{"compound": "Li2HCl", "space_group": "R-3m", "system": "(11-20) surface plane, slab thickness = 5.0 Å", "method": "PW91", "IP [eV]": 5.1}
{"compound": "HfSn2SSe5", "space_group": "Cm", "system": "sheet, 1 layer", "method": "DFT (LDA)", "remark": "doubtful", "IP [eV]": 6.1}
{"compound": "cubic BAs", "space_group": "F-43m", "system": "(110) surface, 8.5 Å film", "method": "DFT (r2SCAN)", "IP [eV]": 5.4}
{"compound": "YSc2InN4", "space_group": "I4/mmm", "system": "(100) surface plane, slab thickness = 11.6 Å", "method": "RPBE", "IP [eV]": 3.3}
{"compound": "InGa2N3", "space_group": "Cm", "system": "(010) surface plane, slab thickness = 10.0 Å", "method": "HSE06@PBE", "IP [eV]": 6.0}
{"compound": "Ga2BAs3", "space_group": "P3m1", "system": "(11-20) surface, 5.8 Å film", "method": "hybrid DFT (HSE06)", "IP [eV]": 5.5}
{"compound": "HfSnO4", "space_group": "Cmmm", "system": "(010) surface plane, slab thickness = 13.6 Å", "method": "HSE06@PBE", "IP [eV]": 8.7}
{"compound": "Mg3STe2", "space_group": "P-3m1", "system": "(11-20) surface, 8.0 Å film", "method": "WC", "IP [eV]": 5.0}
{"compound": "baddeleyite-type TaNO", "system": "(001) surface plane, slab thickness = 10.2 Å", "method": "AM05", "IP [eV]": 6.7}
{"compound": "YSc2In2N5", "space_group": "C2/m", "system": "(100) surface plane, slab thickness = 14.0 Å", "method": "HSEsol", "IP [eV]": 5.2}
{"compound": "ordered Ga0.5Al0.5P", "space_group": "R3m", "system": "(11-20) surface plane, slab thickness = 5.8 Å", "method": "DFT (PBEsol)", "IP [eV]": 5.6}
{"compound": "TiO2(B)", "space_group": "C2/m", "system": "(100) surface plane, slab thickness = 11.8 Å", "method": "DFT (LDA)", "IP [eV]": 7.8, "measured": "TiO2 (anatase, I41/amd): ionisation energy = 7.3 eV (valence band maximum relative to vacuum)"}
{"compound": "ordered In0.5Ga0.5S", "system": "atomically thin sheet", "method": "WC", "remark": "doubtful", "IP [eV]": 6.6}
{"compound": "Sn2GeSi", "space_group": "R3m", "system": "(11-20) surface, 8.6 Å film, hydrogen-capped", "method": "PBE+D3", "IP [eV]": 4.3}
{"compound": "ordered Sb2S0.5Se0.5Te2", "space_group": "Cm", "system": "atomically thin sheet, 1L nanosheet", "method": "PBE0@PBE", "remark": "doubtful", "IP [eV]": 6.0}
{"compound": "ordered Mg0.5Zn0.5O", "space_group": "R-3m", "system": "(11-20) surface plane, slab thickness = 4.5 Å", "method": "PBE+D3", "IP [eV]": 4.5}